Calculated properties

With r²SCAN, we obtain for the (10-10) surface of Sn2GeSi (P-3m1) (3.7 Å film, hydrogen-capped) a centre-to-centre vertical distance between the film's highest and lowest atoms other than hydrogen of 1.284 angstrom and a minimum interatomic distance excluding H atoms of 2.468 angstrom.

With HISS, we obtain for AlZnCuPd (P4mm, no. 99) an electronic DOS in a window of about ±0.2 eV centered on the Fermi energy of 0.215 states/eV per atom and an average band velocity magnitude at E_F of 12.77 10⁵ m/s.

With SevenNet-0 (machine-learned potential), we obtain for TaSr₂RbO₅ (Immm, no. 71) an E_form of -2.8 eV atom⁻¹.

Calculations on the (001) surface plane of RuMoV (P4/nmm, no. 129) (9.2 Å thick film) with r2SCAN+SOC yield an electronic DOS in a window of about ±0.2 eV centered on the Fermi energy of 0.725 states/eV per atom.

Calculations on the neutral O interstitial (Oᵢ) in Pd₄Hf₃Ge₂Si₂ (C2/m, no. 12) (supercell of 33 atoms) with optB88-vdW yield an electronic DOS in a window of about ±0.4 eV centered on the Fermi energy of 0.348 states/eV per atom.

Calculations on the (100) surface plane of PtMg₂SrSi (I4mm, no. 107) (4.4 Å thick film) with SCAN+rVV10 (remark: doubtful: it includes the strain energy of another functional's geometry) yield a surface energy of 1.1 J m⁻².

Calculations on a neutral Sc monovacancy (V_{Sc}) (next to 1 Se, 2 Si and 3 Te) in Sc₈Si₃Te₄Se (R3̄m, no. 166) (supercell of 32 atoms) with r²SCAN yield an avg. 1NN radial relaxation around the defect (+ outward, − inward) of -0.005 angstrom and a greatest distance moved by any host atom of 0.109 angstrom.

With r²SCAN, we obtain for the (11-20) surface of Ta2BP (P63/mmc) (8.3 Å film) a workfunction of 4.3 eV.

Calculations on the (112̄0) surface plane of GaCr₂C (R3m, no. 160) (4.2 Å thick film) with GGA-PBEsol yield a workfunction of 4.1 eV.

With LDA, we obtain for a substitutional Si impurity at the Al site (Si_{Al}) (site 1 of 3) in Al₃Ag₄ (I4mm, no. 107) (1-in-15 replacement) (remark: doubtful: it includes the strain energy of another functional's geometry) a substitution energy of 0.6 eV.

With GGA-PBEsol, we obtain for GaNb₄C₂P (P6̄m2, no. 187) a calculated bandgap of 0.0 eV.

With MACE-MPA-0 (machine-learned potential), we obtain for HfTi2Fe3Ir2RhGa3 (Cm) an atomic volume of 14 A^3/atom.